DFT results

## hexagonal ordered W0.5Mo0.5STe in P-6m2, No. 187
rVV10 results
cell parameter a: 3.399 Å
lattice constant c: 13.33 Å
density: 7.462 g cm⁻³
mean NN distance: 2.612 Å
shortest center-to-vertex distance in the W coordination polyhedron: 2.743 Å
distance from W to its farthest first-shell neighbor: 2.743 Å

## orthorhombic ordered Sn0.5Si0.25Ge0.25O2 in Cmmm, No. 65, at p = 8 GPa
PBEsol results
cell parameter a: 6.286 Å
b: 6.400 Å
lattice constant c: 5.968 Å
density: 6.448 g cm⁻³
mean NN distance: 1.843 Å
shortest center-to-vertex distance in the Si coordination polyhedron: 1.761 Å

## tetragonal NbO5Ta in I4mm, No. 107, at p = 6 GPa
PBE results
cell parameter a: 5.249 Å
lattice constant c: 9.352 Å
density: 4.560 g cm⁻³
mean NN distance: 1.890 Å
shortest center-to-vertex distance in the O coordination polyhedron: 1.864 Å
distance from O to its farthest first-shell neighbor: 1.921 Å

## monoclinic BiS2 in C2/m, No. 12, biaxial ε∥ = +2%, (001) plane
PBE+D3(BJ) results
cell parameter a: 16.11 Å
b: 4.077 Å
lattice constant c: 11.19 Å
density: 6.345 g cm⁻³
mean NN distance: 2.462 Å
shortest center-to-vertex distance in the S coordination polyhedron: 2.059 Å